DFT results

tetragonal Ti3Pd5 (100) surface (P4/mmm), top layer a half layer of Ti2Pd2, then TiPd3 by DFT-r2SCAN -> outward displacement of the outermost Ti atoms relative to the slab centre -0.36 Å, outward displacement of the outermost Pd atoms relative to the slab centre -0.15 Å
trigonal Ba7Al13 (10-10) surface (P-3m1), top layer a half layer of Al, then Ba2Al3, 2 Al and Ba3Al by DFT-r2SCAN -> outward displacement of the outermost Al atoms relative to the slab centre -0.62 Å
monoclinic GaTe (20-1) surface (C2/m), top layer Te, then Te and Te by r²SCAN+rVV10 -> outward displacement of the outermost Te atoms relative to the slab centre -0.01 Å
trigonal BaSrZn2Sn2 (10-10) surface (P-3m1), top layer Zn (out of ZnSn), then Sn (out of ZnSn) and BaSr by DFT-r2SCAN -> outward displacement of the outermost Zn atoms relative to the slab centre -0.37 Å
PbFCl-type LaSF (100) surface, top layer a half layer of LaSF, then LaSF by DFT-r2SCAN -> outward displacement of the outermost F atoms relative to the slab centre 1.10 Å, outward displacement of the outermost La atoms relative to the slab centre 0.04 Å, outward displacement of the outermost S atoms relative to the slab centre -0.09 Å
orthorhombic Sr2LaTa3O11 (010) surface (Immm), top layer a half layer of O, then a half layer of O and Sr2LaTa3O3 by DFT-r2SCAN -> outward displacement of the outermost O atoms relative to the slab centre -0.46 Å
Fe2AlB2 MAB phase (001) surface, top layer a half layer of AlB2, then 2 Fe by DFT-r2SCAN -> outward displacement of the outermost Al atoms relative to the slab centre -0.17 Å, outward displacement of the outermost B atoms relative to the slab centre -0.17 Å
rhombohedral Zr2PS2 (0001) surface (R-3m), top layer S, then Zr by r²SCAN+rVV10 -> outward displacement of the outermost S atoms relative to the slab centre 0.00 Å
LaAg2F6 (C2/m), (010) surface, ending in LaAg2F6 over LaAg2F6 by DFT-r2SCAN -> outward displacement of the outermost Ag atoms relative to the slab centre 0.04 Å, outward displacement of the outermost La atoms relative to the slab centre -0.23 Å
orthorhombic NdRhSi2 (010) surface (Cmcm), top layer Si, then Nd by DFT-r2SCAN -> outward displacement of the outermost Si atoms relative to the slab centre -0.13 Å
orthorhombic SrCaCuGeSi2 (111) surface (Fmmm), top layer GeSi, then SrCa by DFT-r2SCAN -> outward displacement of the outermost Si atoms relative to the slab centre -0.13 Å, outward displacement of the outermost Ge atoms relative to the slab centre -0.16 Å
triclinic Y2SiO4(CO3) (P-1), (010)-oriented surface, top layer O (out of OC), then C (out of OC) and O by DFT-r2SCAN -> outward displacement of the outermost O atoms relative to the slab centre -0.19 Å
ScCrO3 (Pnma), (001) surface, ending in O over 2 O and Sc by r²SCAN+U -> outward displacement of the outermost O atoms relative to the slab centre -1.01 Å
B-V2O5 (001) surface, top layer O, then O by DFT-r2SCAN -> outward displacement of the outermost O atoms relative to the slab centre 0.13 Å
CuMoO4-III (P-1), (001) surface, ending in O over O and Mo by DFT-r2SCAN -> outward displacement of the outermost O atoms relative to the slab centre 0.79 Å
orthorhombic Mo2C (001) surface, top layer Mo, then C by DFT-r2SCAN -> outward displacement of the outermost Mo atoms relative to the slab centre -0.31 Å